We ran LDA on antipolar orthorhombic (Pbca) HfO2 with La on 6.25% of the cation sites and compensating vacancies on 1.56% of the O sites (clamped to the polar phase's (111) plane at 0% biaxial strain, in its own lowest orientation, one quasi-random Hf30La2O63 cell) (remark: not checked against measurements) and found that its pseudocubic short-axis length is 4.980 Å, its middle pseudocubic lattice parameter is 5.039 Å and its long-axis lattice parameter of the pseudocubic cell is 5.206 Å.
When antipolar orthorhombic (Pbca) HfO2 with Be on 3.12% of the cation sites and compensating vacancies on 1.56% of the O sites (clamped to the polar phase's (001) plane at 0% biaxial strain, in its own lowest orientation, one quasi-random Hf31BeO63 cell) is calculated with r2SCAN+rVV10 (remark: not checked against measurements), the pseudocubic short-axis length is 5.000 Å, the middle pseudocubic lattice parameter is 5.032 Å and the long-axis lattice parameter of the pseudocubic cell is 5.232 Å.
We ran r²SCAN on the non-polar Pbcn phase of HfO₂ with 6.25% of the cations replaced by Ba and 12.5% by Ta (zero pressure, one Hf₂₆Ta₄Ba₂O₆₄ SQS) (remark: not checked against measurements) and found that its pseudocubic short-axis length is 4.926 Å, its middle pseudocubic lattice parameter is 5.255 Å and its long-axis lattice parameter of the pseudocubic cell is 5.724 Å.
When tetragonal HfO₂:Sc,P (P42/nmc, 3.12% Sc and 3.12% P relative to all cations) (zero pressure, one Hf₃₀ScPO₆₄ SQS) is calculated with r2SCAN+rVV10 (remark: not checked against measurements), the pseudocubic short-axis length is 5.047 Å, the middle pseudocubic lattice parameter is 5.049 Å and the long-axis lattice parameter of the pseudocubic cell is 5.171 Å.
We ran GGA-PBEsol on the non-polar Pbcn phase of HfO₂ with 6.25% of the cations replaced by Ba and 6.25% by W (zero pressure, one Hf₂₈Ba₂W₂O₆₄ SQS) (remark: not checked against measurements) and found that its pseudocubic short-axis length is 4.981 Å, its middle pseudocubic lattice parameter is 5.172 Å and its long-axis lattice parameter of the pseudocubic cell is 5.673 Å.
We ran r²SCAN on polar orthorhombic (Pca21) ZrO2 with Zn on 3.12% of the cation sites and compensating vacancies on 1.56% of the O sites (clamped to the polar phase's (001) plane at 0% biaxial strain, in its own lowest orientation, one quasi-random Zr31ZnO63 cell) (remark: not checked against measurements) and found that its pseudocubic short-axis length is 5.070 Å, its middle pseudocubic lattice parameter is 5.109 Å and its long-axis lattice parameter of the pseudocubic cell is 5.280 Å.
We ran LDA on Lu-doped antipolar orthorhombic Pbca ZrO₂ with 6.25% Lu on the cation sites and 1.56% charge-compensating O vacancies on the O sites (in-plane cell vectors of the polar phase's (001) plane scaled by -2% biaxial strain, own orientation of lowest energy, one special quasi-random Zr₃₀Lu₂O₆₃ cell) (remark: not checked against measurements) and found that its pseudocubic short-axis length is 4.926 Å, its middle pseudocubic lattice parameter is 5.111 Å and its long-axis lattice parameter of the pseudocubic cell is 5.227 Å.
When polar o-ZrO₂ with 12.5% of the cations replaced by Ce (in-plane cell vectors of the polar phase's (111) plane scaled by 0% biaxial strain, own orientation of lowest energy, one special quasi-random Zr₂₈Ce₄O₆₄ cell) is calculated with r2SCAN+rVV10 (remark: not checked against measurements), the pseudocubic short-axis length is 5.117 Å, the middle pseudocubic lattice parameter is 5.146 Å and the long-axis lattice parameter of the pseudocubic cell is 5.302 Å.
When t-phase ZrO₂ (P42/nmc) with 12.5% Sc (cation-site basis) and 3.12% compensating O vacancies (O-site basis) (in-plane cell vectors of the polar phase's (111) plane scaled by 0% biaxial strain, own orientation of lowest energy, one special quasi-random Zr₂₈Sc₄O₆₂ cell) is calculated with LDA (remark: not checked against measurements), the pseudocubic short-axis length is 5.027 Å, the middle pseudocubic lattice parameter is 5.029 Å and the long-axis lattice parameter of the pseudocubic cell is 5.088 Å.
We ran GGA-PBEsol on non-polar orthorhombic (Pbcn) HfO2 with N on 3.12% of the anion sites and H on 3.12% of the anion sites (no applied stress or strain, modeled with a Hf₃₂O₆₀N₂H₂ cell) (remark: not checked against measurements) and found that its pseudocubic short-axis length is 4.917 Å, its middle pseudocubic lattice parameter is 5.200 Å and its long-axis lattice parameter of the pseudocubic cell is 5.705 Å.
When Al-doped antipolar orthorhombic Pbca Hf₀.₂₅Zr₀.₇₅O₂ with 6.25% Al on the cation sites and 1.56% charge-compensating O vacancies on the O sites (zero pressure, one Zr₂₃Hf₇Al₂O₆₃ SQS) is calculated with GGA-PBEsol (remark: not checked against measurements), the pseudocubic short-axis length is 5.001 Å, the middle pseudocubic lattice parameter is 5.059 Å and the long-axis lattice parameter of the pseudocubic cell is 5.212 Å.
When Sr/W co-substituted HfO₂ (monoclinic, P21/c) with cation fractions of 6.25% and 6.25%, respectively (zero pressure, one Hf₂₈Sr₂W₂O₆₄ SQS) is calculated with LDA (remark: not checked against measurements), the pseudocubic short-axis length is 5.075 Å, the middle pseudocubic lattice parameter is 5.170 Å and the long-axis lattice parameter of the pseudocubic cell is 5.218 Å.
We ran GGA-PBEsol on antipolar orthorhombic (Pbca) ZrO2 with Al on 3.12% of the cation sites and V on 3.12% of the cation sites (stress-free, one quasi-random Zr30AlVO64 cell) (remark: not checked against measurements) and found that its pseudocubic short-axis length is 5.004 Å, its middle pseudocubic lattice parameter is 5.055 Å and its long-axis lattice parameter of the pseudocubic cell is 5.221 Å.
We ran r2SCAN+rVV10 on antipolar orthorhombic (Pbca) HfO2 with Mg on 6.25% of the cation sites and Nb on 12.5% of the cation sites (stress-free, one quasi-random Hf26Nb4Mg2O64 cell) (remark: not checked against measurements) and found that its pseudocubic short-axis length is 4.967 Å, its middle pseudocubic lattice parameter is 5.031 Å and its long-axis lattice parameter of the pseudocubic cell is 5.199 Å.
We ran HSE on tetragonal ZrO₂:La,W (P42/nmc, 12.5% La and 6.25% W relative to all cations) (zero pressure, one Zr₂₆La₄W₂O₆₄ SQS) (remark: not checked against measurements; the tetragonal cell is distorted, and is tetragonal only on average) and found that its pseudocubic short-axis length is 5.134 Å, its middle pseudocubic lattice parameter is 5.174 Å and its long-axis lattice parameter of the pseudocubic cell is 5.346 Å.
We ran r²SCAN on Eu-doped antipolar orthorhombic Pbca ZrO₂ with 12.5% Eu on the cation sites and 3.12% charge-compensating O vacancies on the O sites (zero pressure, one Zr₂₈Eu₄O₆₂ SQS) (remark: not checked against measurements) and found that its pseudocubic short-axis length is 5.121 Å, its middle pseudocubic lattice parameter is 5.172 Å and its long-axis lattice parameter of the pseudocubic cell is 5.267 Å.